Calculated properties

DFT (r2SCAN) gives beta-BaZn₂As₂ an absorption cross section per particle volume (C_abs/V) for a small sphere immersed in water, 400 to 700 nm of 4.2 μm²/μm³ and an absorption cross section per particle volume (C_abs/V) for a small sphere immersed in water, 700 to 1350 nm of 0.73 μm²/μm³.
r²SCAN+U predicts that LiFeF₅ [C2/c, #15] has a volume per atom of 11.6 Å³ per atom.
DFT (r2SCAN) gives Sc₂HfTiN₄ [P2/m, #10] an Im ε_inter at ħω = 3 eV of 2.8 and an Im ε_inter at ħω = 5 eV of 6.4.
DFT (r2SCAN) gives SrCaAgAu [Amm2, #38] a spectral width of the hyperbolic regime of 0.00 eV and an avg. Im ε_inter for λ from 800 to 2500 nm of 26.
DFT (r2SCAN) gives Fr₃(SO₄)₂ [C2/m, #12] a net magnetization of 0.08 μB/atom.
DFT (r2SCAN) gives MgP₂ [Cmce, #64] an electron effective mass mn* (density of states) of 0.21 m₀, an effective density of states at the conduction band edge at 300 K of 2.4e+18 cm⁻³, an energy separation between the two lowest conduction bands of 0.22 eV, an effective mass of holes of 0.72 m₀, a DOS effective mass m*_DOS (holes) of 0.88 m₀ and a VB effective density of states at 300 K of 2.1e+19 cm⁻³.
DFT (r2SCAN) gives Ba₂CoAgN [P4/mmm, #123] a logarithmic volume derivative of the magnetic moment of 1.11 and an inverse volume compressibility of 52.8 GPa.
r²SCAN+rVV10 gives EuPo [Fm-3m] a Eu spin moment magnitude (with SOC) of 6.89 μ_B and a total spin magnetic moment with spin-orbit coupling of 6.99 μB per formula unit.
DFT (r2SCAN) predicts that Nb₂Fe₃Co [R3̄m, #166] has a shortest Fe–Co distance of 2.43 Å and a shortest Nb–Fe distance of 2.84 Å.
DFT (r2SCAN) predicts that Mg₄Rh₂GaAl [P6̄m2, #187] has a DOS at the Fermi level of 0.58 per eV per atom.
DFT (r2SCAN) predicts that SrAg2Al2 [P4/nmm] has a N_4d(EF) of Sr in states/(eV·Sr atom) of 0.58, a N_4d(EF) of Ag in states/(eV·Ag atom) of 0.064 and a N_3p(EF) of Al in states/(eV·Al atom) of 0.63.
DFT (r2SCAN) gives MgMn4GaC2 [P-6m2] a size of the Ga NMR quadrupolar coupling CQ of 40.9 MHz, a highest zero-field quadrupole resonance frequency of the Ga nuclei of 20.5 MHz, a Vzz(C) of 0.47 ×10²¹ V/m² and a ηQ(C) of 0.00.
DFT (r2SCAN) gives Y₄PdPt₂ [R3̄m, #166] an unscreened Drude ħω_p of 3.96 eV, an unscreened plasma energy (minimum over polarisation directions) of 3.70 eV, an energy of the lowest plasmon mode of 11.89 eV, a localised surface plasmon Q factor (−ε1/ε2) for 633 nm light of 0.61, an absorptance averaged over the solar spectrum in the opaque limit of 44 % and a T_vis of a 10 nm film of 48 %.
DFT (r2SCAN) predicts that Ti₂CoPdCu₂Al₂ [P4̄m2, #115] has a stiffness coefficient c11 of 274 GPa, a stiffness coefficient c12 of 60.6 GPa, a stiffness coefficient c13 of 137 GPa, a stiffness coefficient c33 of 202 GPa, a stiffness coefficient c44 of 108 GPa and a stiffness coefficient c66 of 40.9 GPa.
DFT (r2SCAN) gives the 119Sn Mössbauer spectrum of Ca3AuIn3Sn2 [P-62m] a tin isomer shift referenced to SnO₂ or CaSnO₃ of 1.97 mm/s, an electric quadrupole splitting at the tin nucleus of 1.77 mm/s, a Vzz(Sn) of -21.4 ×10²¹ V/m² and a ηQ(Sn) of 0.00.
hybrid DFT (HSE06) predicts that MgCo₃P₈O₂₄ [C2, #5] has a computed energy gap of 4.95 eV.
DFT (r2SCAN) gives NaPdTeO₆ [P3̄1c, #163] a shortest Te–O distance of 1.94 Å, a shortest Pd–O distance of 1.98 Å and a shortest Na–O distance of 2.39 Å.
r²SCAN+U+rVV10 gives Cs₂KVBr₆ [Fm3̄m, #225] an average electron effective mass of 12.00 m₀.
r²SCAN shifted to the HSE06 gap predicts that AgPtO2 [P2/m] has a long-wavelength refractive index of 2.81, a high-frequency dielectric constant of 7.90, a n at 589 nm of 3.27, an optical birefringence (λ → ∞) of 0.192, a Δn(589 nm) of 0.309 and a direct-transition absorption onset at α = 1 × 10⁴ cm⁻¹ of 1.96 eV.
hybrid DFT (HSE06) predicts that Li₂FeIn(P₂O₇)₂ [P1, #1] has a computed minimum direct band gap of 4.25 eV.
r²SCAN shifted to the HSE06 gap gives InNb₃O₉ [P2₁, #4] a refractive index nb at 589 nm of 2.31, an index of refraction at 589 nm for light polarized 6° from the c-axis of 2.32 and a refractive index at 589 nm nearly normal to the bc plane of 2.34.
DFT (r2SCAN) gives PrCu₂Ge₂ [I4/mmm, #139] an Im ε_inter at ħω = 3 eV of 13 and an Im ε_inter at ħω = 5 eV of 10.
DFT (r2SCAN) gives TlNO₂ [P3₁21, #152] a hydrostatic pressure coefficient of the energy gap of -122 meV/GPa, a computed bandgap volume deformation potential αV of 3.23 eV, a computed aV (lowest direct gap) of 3.12 eV and an inverse volume compressibility of 26.5 GPa.
r²SCAN+rVV10 gives KGdGeS₄ [P2₁, #4] a Pugh's ratio B/G of 1.68, a longitudinal sound velocity of 3.71 km s⁻¹, a shear sound velocity of 2.14 km s⁻¹, a vm of 2.37 km s⁻¹, a characteristic Debye temperature Θ of 241 K and a lower limit of lattice thermal conductivity of 0.52 W/m-K.